Calculated properties

## HoMn2PN (Cmcm)
r2SCAN results
remark: 4f moments left out
magnetic moment: 0.0 μB per atom

## ZrZn2In (P4/mmm)
r2SCAN results
magnetic moment: 0.0 μB per atom

## Zr2Co2Pb (P4/mbm)
r2SCAN results
magnetic moment: 0.0 μB per atom

## GaSn2Bi (Fm-3m)
r²SCAN+rVV10 results
magnetic moment: 0.0 μB per atom

## Ba3Au4Sn4 (Immm)
PBEsol results
magnetic moment: 0.0 μB per atom

## Cu2CdSiSe4 (Pmn21)
r²SCANh results
magnetic moment: 0.0 μB per atom

## Hf3MoZn2 (Cmmm)
r2SCAN results
magnetic moment: 0.0 μB per atom

## Cu2GeTe2Se (Cmc21)
HSE06+D3 results
magnetic moment: 0.0 μB per atom

## cubic antiperovskite Ni3CuN
r2SCAN results
magnetic moment: 0.2 μB per atom

## MnTi2S6 (C2/m)
r²SCAN+rVV10 results
magnetic moment: 0.0 μB per atom

## GdPd2Si (Pnma)
r2SCAN results
remark: the magnetic order is undecided
magnetic moment: 1.8 μB per atom

## D022 TiAl3 (I4/mmm)
r2SCAN results
magnetic moment: 0.0 μB per atom